amorphous InGaZnO_x (In/Ga/Zn molar ratio 1/3/6), O atom (bonded to 4 Zn; 2.82 Å from the defect) at an O vacancy with one H 3.7 Å away (charge -1; as H on metal; the missing O was bonded to 1 Ga and 3 Zn; the metals nearest to the vacant site are Ga at 1.3 Å, Ga at 1.7 Å, Zn at 2.3 Å, Zn at 3.3 Å and Zn at 3.4 Å)
functional: LAK on r2SCAN geometries
remark: such values missed their lab check; a learned potential made the glass; metals trap two of the electrons, and in HSE06 such forms are almost never as stable as charge +1
¹⁷O quadrupole coupling constant (C_Q): 1.61 MHz

the reactant complex of the gas-phase protolysis Nb(CH3O)F4 + CH3OH → Nb(CH3O)2F3 + HF, singlet
functional: PBE0-D3(BJ)//ωB97X-D3(BJ)
remark: not checked against measurements
H − H(separated reactants) at 298 K: -82.6 kJ/mol

W(110) (clean), band of the skeletal bend at C bonded to three C and Ru (the 2nd highest in wavenumber of 3 such; 2 modes per cell) at the reacting site after the step Ru(dmbd)(CO)3 → Ru(dmbd)(CO)2* + CO* (dmbd = 2,3-dimethylbutadiene), cell area 1.1 nm²
functional: r2SCAN+rVV10
remark: such values missed their lab check in r2SCAN+rVV10; the product may have lower forms
lowest harmonic frequency in the band: 484 1/cm
harmonic frequency ω of the band's highest-frequency mode: 494 1/cm

4H-SiC (P6_3mc), silicon vacancy neighboring a substitutional boron impurity at the carbon site, Si_h–C_k site pair, total magnetization 2 μ_B (q = -1) and 1 μ_B (q = -2)
functional: DD-r2SCAN
remark: the same atoms are lower as another defect; such values missed their lab check
relaxation energy in charge state -1, from the equilibrium geometry of charge state -2: 0.36 eV
S_HR in charge state -1, from the geometry of charge state -2: 5.6
effective phonon energy at charge -1, -1/-2 configuration coordinate: 56 meV
relaxation energy in charge state -2, from the equilibrium geometry of charge state -1: 0.37 eV
S_HR in charge state -2, from the geometry of charge state -1: 5.5
effective phonon energy at charge -2, -1/-2 configuration coordinate: 59 meV

the reaction HfBr2* + H* → HfBr* + HBr* on Hf/N-terminated HfN(100)
functional: optB88-vdW//rev-vdW-DF2
remark: the same calculation in rev-vdW-DF2 missed its lab check; a lower path, on which other bonds change too, may exist; freeing the products takes more than this barrier; a reactant or product has no intact minimum
E_act vs. separately adsorbed reactants: 3.51 eV

gaseous InBr3(C2H4), name: tribromo(ethylene)indium
functional: binary-encounter-Bethe (BEB) theory on Hartree-Fock orbitals with an ωB97M-V threshold
remark: not checked against measurements
electron-impact ionization rate constant (Maxwellian EEDF, T_e = 2 eV): 5.6e-16 m³/s
electron-impact ionization rate constant (Maxwellian EEDF, T_e = 3 eV): 4.8e-15 m³/s

bilayer of a-Al2O3 on top of a-SiO2, O atom (bonded to 1 H at 1.02 Å, 1 Si at 1.75 Å and 1 Al at 1.85 Å; bonded to the added H; 0.5 Å into the amorphous SiO2 from the interface) at interstitial H (charge +1; 0.1 Å into the amorphous Al2O3 from the interface) in a stack
functional: HSE06 ΔSCF
remark: atoms' shifts narrowly missed their lab check; one small model of the interface; includes a wider rearrangement of the stack; includes this model's interface dipole
O 1s XPS peak shift toward higher binding energy from the average position inside the amorphous Al2O3 before the defect is introduced: 2.60 eV

SiF4 adsorbed on silicon-terminated IrSi(011) (lattice axes b < a < c) with a precoverage of 10.2 F per nm², surface cell area 1.57 nm²
functional: optB88-vdW//rev-vdW-DF2
remark: the same calculation in rev-vdW-DF2 missed its lab check on clean surfaces; the surface itself rearranges; the layer rearranges into a lower form than its reference; the layer has a lower arrangement that the search missed; the search may have missed a lower arrangement of the layer; may include a further rebuilding of the surface
binding energy to the surface (negative if bound): -0.30 eV
ΔΔE_ads vs. clean surface (positive = weaker binding): 0.02 eV